Computed values

When the (110) surface of Rh2CdPb3 (Fmm2) (7.5 Å film) is calculated with PBE, the work function φ is 4.0 eV. We ran PBE on MnTe(112̄0) (P6₃/mmc) (4.2 Å thick film) (remark: not the ground state) and found that its work function φ is 4.8 eV. Experimentally, MnTe (P63/mmc) has a work function of 5.14 eV (film, UPS). When MnNiP(010) (Pnma) (5.2 Å thick film) is calculated with LDA, the work function φ is 4.6 eV. When a sheet of HfSeTe (P3m1) (2 layers) is calculated with r²SCAN, the work function φ is 4.8 eV. When Heusler MnNi₂Sb(110) (8.4 Å thick film) is calculated with r2SCAN+rVV10, the work function φ is 4.4 eV. We ran PBEsol on the (0001) surface of Ti3Ag (P63/mmc) (9.6 Å film) and found that its work function φ is 4.3 eV. We ran WC on Pt₂AuAg(010) (C2/m) (4.2 Å thick film) and found that its work function φ is 4.8 eV. When the (010) surface of TaNbAsP (Imm2) (5.1 Å film) is calculated with PBE, the work function φ is 4.4 eV. When Cu₃Al₄(100) (C2/m) (4.4 Å thick film) is calculated with PBE+D3, the work function φ is 4.3 eV. We ran PBEsol on MnFe₂Ni₉(0001) (P3̄m1) (18.2 Å thick film) and found that its work function φ is 5.2 eV. When Hf₄AgIn(100) (C2/m) (17.5 Å thick film) is calculated with rSCAN, the work function φ is 4.0 eV. When B20 RhGe(001) (P2₁3) (4.9 Å thick film) is calculated with PBE, the work function φ is 4.5 eV. We ran PBE+D3(BJ) on a free-standing 2D crystal of TlGaSeTe (R3m) (number of layers: 1) (remark: doubtful) and found that its work function φ is 4.6 eV. We ran rVV10 on MoC(101̄0) (P6₃/mmc) (5.0 Å thick film) and found that its work function φ is 4.8 eV. Measurements on MoC (phase not stated) find a work function of 3.8 eV. We ran LDA on a slab cut parallel to the (100) plane of Nb₂C (thickness: approx. 11 Å) and found that its work function φ is 3.6 eV. We ran PBEsol on RuFe₂Ni(110) (P4/mmm) (4.2 Å thick film) (remark: doubtful: the cells may differ in a second way, such as a distortion that only some of them made, so their differences needn't come from the stated change) and found that its work function φ is 4.9 eV. We ran vdW-DF-cx on BaCuRuAs₂(100) (I4̄m2) (8.3 Å thick film) and found that its work function φ is 3.7 eV. When the (10-10) surface of RhPt (R-3m) (3.9 Å film) is calculated with PBE, the work function φ is 5.2 eV. We ran PBEsol+D3 on Li₃Cd(110) (Fm3̄m) (4.7 Å thick film) and found that its work function φ is 3.1 eV. We ran LDA on a free-standing 2D crystal of ZrSnS₂Se₂ (Pm) (2L) (remark: doubtful) and found that its work function φ is 6.0 eV. We ran HSE06 on a free-standing 2D crystal of GeSb₂S₂Te₂ (R3m) (2L) (remark: doubtful) and found that its work function φ is 6.7 eV. When a sheet of Hf3TaSSe7 (Cm) (1 layer) is calculated with PBE, the work function φ is 5.0 eV. When a Te-on-I substitution in a sheet of HfNI (1 out of 8) is calculated with PBE (remark: doubtful), the work function φ is 4.9 eV. We ran PBEsol on IrPdGe₂(010) (Pmc2₁) (6.2 Å thick film) and found that its work function φ is 4.5 eV.